BaLa2O4 (space group Cmcm), +1.5% uniaxial strain along [100]; evGW0@r²SCAN; calculated electronic band gap 4.15 eV
ordered ZnSiP1.5Sb0.5 (space group C2); HSEsol; calculated electronic band gap 1.46 eV
Li2TiBr6 (space group P-31m); r²SCAN+D3(BJ); calculated direct gap E_g,dir 1.783 eV
C8H18N2Te4 (space group C2/m); r²SCAN+D3(BJ); a 15.97 angstrom; lattice constant c 7.414 angstrom; D_calc 2.451 g cm⁻³; mean NN distance 1.229 angstrom; β angle of the conventional unit cell 93.41 °; smallest first-neighbour distance of carbon 1.089 angstrom
La2AgAuO4 (space group P-1), +1% strain applied along the [010] axis; DD-r²SCANH; calculated electronic band gap 3.38 eV
Sc2H2FBr3 (space group P3m1), sheared by +2.25% between the [11-20] and [0001] axes; rev-vdW-DF2; strain-induced change in total energy 0.185 meV per atom; shear stress τ 0.154 GPa
Ni3O8 (space group R-3); r²SCAN; a 6.613 angstrom; lattice constant c 7.953 angstrom; D_calc 5.029 g cm⁻³; mean NN distance 1.573 angstrom
RhPt3 (space group Pmmn); PBEsol; D_calc 19.38 g cm⁻³; mean NN distance 2.708 angstrom; a 4.606 angstrom; length of lattice vector b 5.437 angstrom; lattice constant c 4.707 angstrom; average Pt-site bond length (12 nearest neighbors) 2.753 angstrom